First-principles data

| Compound | Space group | Method | Remark | Modulus of elasticity (Hill average) [GPa] |
|---|---|---|---|---|
| Cr2Ga | I4/mmm | PBEsol | doubtful: the cells may be in different spin or electronic states, so their differences needn't come from the stated change | 272.0 |
| C11b Cr2Al | I4/mmm | PBEsol | doubtful: the cells may be in different spin or electronic states, so their differences needn't come from the stated change | 264.4 |